Computed values

Li2MnSe2 (space group #166) by r2SCAN+rVV10 => E_form -1.17 eV/atom
Y2Rh3PtSi4 (space group #129) by r²SCAN => E_form -1.20 eV/atom
MgFe2Br6 (space group #58) by r2SCAN+U+rVV10 => E_form -1.08 eV/atom
MgBeP2 (space group #5) by LAK => E_form -0.21 eV/atom
UAu2Be2 (space group #69) by GGA-PBE => E_form -0.11 eV/atom
Bi2CoFeO6 (space group #107) by PBE+U => E_form -1.45 eV/atom
Tc(SeO3)2 (space group #205) by r²SCAN => E_form -1.07 eV/atom
CuTaS2 (space group #186) by r²SCAN => E_form -0.91 eV/atom
BaAg2SiSe4 (space group I-42m) by r2SCAN+rVV10 => E_form -0.92 eV/atom
LaIrGe2 (space group Cmcm) by r²SCAN => E_form -0.90 eV/atom
strontium iodide (space group #29) by r2SCAN+rVV10 => E_form -1.93 eV/atom; vs expt.: SrI2 (Pbca): formation enthalpy = -135.5 kcal/mol (298 K)
copper(I) sulfide (space group #5), non-spin-polarized by r²SCAN => E_form -0.17 eV/atom; vs expt.: Cu2S (chalcocite, P21/c): formation enthalpy = -79.5 kJ/mol (298.15 K)